| compound | symmetry | case | theory | remark | result |
|---|---|---|---|---|---|
| Cu4GaTe5(11-20) slab | R3m | film thickness 8.3 Å | r2SCAN meta-GGA | - | nearest-neighbor distance averaged over all atoms 2.515 Å; separation of the film's two opposite outermost atomic planes 7.289 Å; minimum interatomic distance 2.472 Å |
| BaPtZn3 | Cmc21 | - | DFT (PBEsol) | - | incompressibility 57 GPa |
| Al4Ni2RhRu | P4/mmm | Co_Ru, 1 out of 4 | optB86b-vdW | doubtful: it includes the strain energy of another functional's geometry | energy of substitution 0.35 eV |
| Br2Cl4Tl2Zr | C2/m | - | DFT (PBEsol) | - | shear sound speed (polycrystalline) 0.756 km/s; Debye temperature from elastic constants 82.57 K |
| C15 ZrCo2 | Fd-3m | Hf substituting for Zr, 1 in 8 | r2SCAN meta-GGA | - | D(E) averaged from about 0.4 eV below to about 0.4 eV above EF 1.208 states/eV per atom |
| S3Sc2Y(11-20) slab | P-3m1 | film thickness 7.4 Å | r2SCAN meta-GGA | - | surface energy per unit area 1.12 J m-2 |
| Ga2Mn2Sn(10-10) slab | P-3m1 | film thickness 11.3 Å | DFT (PBEsol) | - | D(E) averaged from about 0.2 eV below to about 0.2 eV above EF 0.573 states/eV per atom; spin polarization near the Fermi level -4.45 %; maximum local spin moment 3.324 μ_B |
| NiSbSn | R-3m | - | HSE06 hybrid DFT | doubtful: it includes the strain energy of another functional's geometry | E_form -0.12 eV per atom |
| Mo3Te8V | Imm2 | neutral Va_Mo (site 2 of 2), 24-site supercell | optB88-vdW | - | D(E) averaged from about 0.4 eV below to about 0.4 eV above EF 0.446 states/eV per atom; total spin magnetic moment of the cell 0.001 μ_B; maximum local spin moment 0.001 μ_B |
| Ag2Ca3Pd7 | C2/m | neutral Va_Pd (6-fold site), 36-atom supercell, referenced to the pure elements | DFT (PBEsol) | doubtful: it relaxed to a cell whose proportions differ from the given one's by over 8% | formation energy E_f 1.70 eV |
| CaIr2NbTi | I-4m2 | Hf_Ca, 1 out of 5 | HSE06 hybrid DFT | - | D(E) averaged from about 0.4 eV below to about 0.4 eV above EF 0.481 states/eV per atom |
| PbBrI | Pnma | (100) surface, 8.7 Å film | DFT (PBEsol) | - | IP 5.66 eV |
| BaO3Sc | Pm-3m | In_Sc, 1 out of 8 | DFT-LDA | doubtful: it includes the strain energy of another functional's geometry | energy of substitution 5.58 eV |
| V9Cu | Cmmm | (010) surface, 5.9 Å film | r2SCAN+rVV10 | - | surface energy per unit area 2.86 J m-2 |
| Ag2GeMgSe4 | C2 | - | PBE0 | - | computed E_gap 2.26 eV |
| CdS5Sn5Te | Cm | - | SevenNet-l3i5 (machine-learned potential) | doubtful: the cell and its end members may not have kept one structure | ΔE_mix vs. C2/m CdSn5Te6 and C2/m CdSn5S6 5.871 meV per atom |